Formula  Case  Method  Remark  Result
SiICH2CHCH2(ads) → CH2CHCH2(ads) + SiI(ads) on NiSi(010) (Ni–Si termination, axis order b < a < c)  -  rev-vdW-DF2  the saddle has no imaginary mode on a rigid slab; the barrier may be too low, as DFT didn't follow the whole path  carbon-silicon distance in the activated complex (bond being broken) 2.19 Å; Bader charge on the adsorbate in the transition state (net) -0.72 e; E_ZPE(TS) − E_ZPE(IS) -0.02 eV
reaction SiH3CH3* → CH3* + SiH3* on Si-terminated CoSi2(111) precovered with 2.7 Me-amd per nm²  1.49 nm² cell, Me-amd: N,N'-dimethylacetamidinate  rev-vdW-DF2  the layer has a lower arrangement that the search missed; counts from the reactant's rearranged layer; the top may be too high, as its layer is in a higher form than the reactant's; the barrier may be too low, as DFT didn't follow the whole path  carbon-silicon distance in the activated complex (bond being broken) 2.57 Å; rigid-slab imaginary frequency at the first-order saddle point, given as a positive number 476 cm-1; Bader charge on the adsorbate in the transition state (net) -0.40 e; E_ZPE(TS) − E_ZPE(IS) -0.11 eV
the reaction SiF3CH3* → CH3* + SiF3* on Si/Ti-terminated C54-TiSi2(131) (axes a < b < c)  -  rev-vdW-DF2  DFT didn't follow the whole path  carbon-silicon distance in the activated complex (bond being broken) 2.43 Å; rigid-slab imaginary frequency at the first-order saddle point, given as a positive number 144 cm-1; Bader charge on the adsorbate in the transition state (net) -0.81 e; E_ZPE(TS) − E_ZPE(IS) -0.08 eV